DFT results

V_O near the orthorhombic HfO₂(100)/amorphous SiO₂ interface, 1.8 Å from interface 2 on the orthorhombic HfO₂ side, site coordinated by 3 Hf by r²SCAN (remark: one site in one model; shallow levels aren't counted) -> favored charge state at EF = EV of orthorhombic HfO₂ 2 e, thermodynamically stable charge state at EF = E_CBM of orthorhombic HfO₂ -2 e